Calculated properties

formula & case & method & remark & adsorbate binding energy E$_b$ (more negative = stronger binding) [eV] \\
\hline
CHF$_3$ on bare TiO$_2$ anatase (101) & not dissociated, surface concentration 0.86E14 cm-2 & ωB97M-V//r²SCAN+rVV10 & not checked against measurements & -0.51 \\